First-principles data

clean molybdenum (110) surface, reaction MoOF4 → MoOF3* + F* at a full inhibitor layer of bis(dimethylamino)dimethylsilane (bound by SiMe2(NMe2)2 → SiC6H17N2* + ½ H2; 2.0 per nm²), less one molecule per cell,, supercell area of 1.54 nm² by rev-vdW-DF2//r2SCAN+rVV10 (remark: not checked against measurements) => transition-state energy (relative to the separated reactants) -3.81 eV, activation barrier (from the adsorbed state) 0.07 eV, reaction energy (from the separated reactants to the adsorbed products) -4.15 eV
clean ruthenium (0001) surface, reaction Hf(OtBu)4 → Hf(OtBu)3* + OtBu* (Hf(OtBu)4 = tetrakis(tert-butoxo)hafnium) at a full inhibitor layer of ethanol (bound by EtOH → C2H5O* + ½ H2; 5.7 per nm²), less one molecule per cell,, supercell area of 1.57 nm² by rev-vdW-DF2//r2SCAN+rVV10 (remark: not checked against measurements; from a constrained structure, not a true saddle; the inhibitors move aside, over an unknown barrier) => transition-state energy (relative to the separated reactants) 2.92 eV, activation barrier (from the adsorbed state) 3.67 eV, shift of the transition-state energy by the inhibitor (inhibited less uninhibited surface, each at its best site) 4.58 eV
amorphous SiO2 with 4.1 OH per nm², reaction O-H* + MoCl5 → O-MoCl4* + HCl at a full inhibitor layer of ethanol (bound by EtOH + OH* → C2H5O* + H2O; 3.4 per nm²), 1.45 nm² cell by r2SCAN+rVV10 (remark: not checked against measurements; one patch of a glass that a learned potential made; the slab has a lower form) => transition-state energy (relative to the separated reactants) 1.21 eV, activation barrier (from the adsorbed state) 1.83 eV, shift of the transition-state energy by the inhibitor (inhibited less uninhibited surface, each at its best site) 1.62 eV
clean tungsten (110) surface, reaction MoCl5 → MoCl4* + Cl* at a full inhibitor layer of dichlorodimethylsilane (bound by SiMe2Cl2 → SiC2H6* + 2 Cl*; 2.0 per nm²), less one molecule per cell,, supercell area of 1.48 nm² by r2SCAN+rVV10 (remark: not checked against measurements; from a constrained structure, not a true saddle; the inhibitors move aside, over an unknown barrier) => transition-state energy (relative to the separated reactants) -6.37 eV, activation barrier (from the adsorbed state) 0.28 eV, shift of the transition-state energy by the inhibitor (inhibited less uninhibited surface, each at its best site) 0.39 eV
amorphous Al2O3 with 7.2 OH per nm², reaction O-[C2H5]* + MoO2Cl2 → O-MoOCl2(O[C2H5])* at a full inhibitor layer of iodoethane (bound by EtI + H* → C2H5* + HI; 4.5 per nm²), less one molecule per cell,, 1.11 nm² cell by HSE06-D3(BJ)//r2SCAN+rVV10 (remark: not checked against measurements; one patch of a glass that a learned potential made; the slab has a lower form) => transition-state energy (relative to the separated reactants) 1.65 eV, activation barrier (from the adsorbed state) 2.87 eV, reaction energy (from the separated reactants to the adsorbed products) -0.87 eV
clean copper (111) surface, reaction RuO4 → RuO3* + O* at a full inhibitor layer of 1,2,4-triazole (bound by triazole → C2H2N3* + ½ H2; 5.4 per nm²), less one molecule per cell,, supercell area of 1.48 nm² by r2SCAN+rVV10 (remark: not checked against measurements; an unconfirmed saddle; the inhibitors move aside, over an unknown barrier) => transition-state energy (relative to the separated reactants) -2.73 eV, activation barrier (from the adsorbed state) 0.72 eV, shift of the transition-state energy by the inhibitor (inhibited less uninhibited surface, each at its best site) 0.08 eV
Si32C16O48H32 supercell representing OSG (SiCOH) with one CH2 bridge per three oxygen bridges, reaction Si-O + NH3 → Si-NH2 + H-O of one molecule with one Si-O bond, one representative site, d(Si–O) = 1.62 Å, ∠Si–O–Si = 144°, attacked Si bound to 4 O, leaving O to 2 Si by r2SCAN+rVV10 (remark: barely checked against measurements; the glass is a bond-switching model; probably about 0.2 eV too low, to judge by coupled cluster on molecules) => transition-state energy (relative to the free gas and the empty glass) 1.91 eV, activation barrier (from the molecule's lowest state beside the bond) 2.06 eV
amorphous Ta2O5 with 4.7 OH/nm², reaction O-H* + MoF6 → O-MoF5* + HF, supercell area of 1.27 nm² by HSE06-D3(BJ)//r2SCAN+rVV10 (remark: r2SCAN+rVV10 missed its lab check on barriers; a lower path may exist; a proton moves first, over the path's highest saddle; one patch of a glass that a learned potential made; other bonds change too; the slab has a lower form) => transition-state energy (relative to the separated reactants, after a proton's move) -1.54 eV
amorphous Si3N4 film surface with NH2 and NH site densities of 4.3 and 4.3 nm⁻², respectively, reaction Mo(CO)6 → MoC6O6(NH2)* (in which the surface's Si-N bond parts, with what it took from the surface in brackets) at a full inhibitor layer of CF3COOH (bound by CF3COOH + NH2* → C2O2F3* + NH3; 3.4 per nm²), less one molecule per cell,, supercell area of 1.16 nm² by ωB97M-V//r2SCAN+rVV10 (remark: not checked against measurements; its edge-sharing tetrahedra may be unusually reactive; one patch of a glass that a learned potential made; the slab has a lower form) => transition-state energy (relative to the separated reactants) 1.61 eV, activation barrier (from the adsorbed state) 2.33 eV, shift of the transition-state energy by the inhibitor (inhibited less uninhibited surface, each at its best site) 0.45 eV, reaction energy (from the separated reactants to the adsorbed products) -0.14 eV
amorphous HfO2 with 6.7 OH/nm², reaction [CH3S]* + HfCp(NMe2)3 → NMe2* + [CH3S]Hf(C5H5)(NMe2)2 (HfCp(NMe2)3 = (cyclopentadienyl)tris(dimethylamido)hafnium) at a full inhibitor layer of methanethiol (bound by MeSH + OH* → CH3S* + H2O; 3.3 per nm²), supercell area of 1.19 nm² by rev-vdW-DF2//r2SCAN+rVV10 (remark: not checked against measurements; from a constrained structure, not a true saddle; one patch of a glass that a learned potential made; the true top may be higher) => transition-state energy (relative to the separated reactants) -0.31 eV, activation barrier (from the adsorbed state) 0.57 eV